Simulation summary

According to DFT (r2SCAN), amorphous Co55B22Fe18Sc5 alloy (remark: a learned potential made the glass) has a vibrational specific heat (harmonic, T = 100 K) of 0.232 J g⁻¹ K⁻¹, a vibrational specific heat (harmonic, T = 150 K) of 0.330 J g⁻¹ K⁻¹, a vibrational specific heat (harmonic, T = 200 K) of 0.390 J g⁻¹ K⁻¹, a vibrational specific heat (harmonic, T = 250 K) of 0.428 J g⁻¹ K⁻¹, a vibrational specific heat (harmonic, T = 300 K) of 0.453 J g⁻¹ K⁻¹ and a vibrational specific heat (harmonic, T = 400 K) of 0.482 J g⁻¹ K⁻¹.